a-Si₃N₄ with 4.3 NH₂/nm² and 4.3 NH/nm², reaction N-H* + MoO2Cl2 → N-MoO2Cl* + HCl at a full inhibitor layer of 1,2-ethanedithiol (bound by ethanedithiol + NH2* → C2H5S2* + NH3; 3.4 per nm²), less one molecule per cell,, surface cell area 1.16 nm² by r2SCAN+rVV10 (remark: an unconfirmed saddle; one patch of a glass that a learned potential made; the reference layer relaxed to a lower form; the slab has a lower form) → QTAIM charge of the reacting H atom at the transition state 0.38 e, QTAIM charge of the reacting Mo atom at the transition state 2.53 e, QTAIM charge of the reacting Cl atom at the transition state -0.45 e